Calculated properties

Within PBEsol, BN: monolayer hexagonal BN with 3 C added and 1 N removed, structure f70a25 is found to have an E$_{rel}$ (start = 0) of -0.16 eV.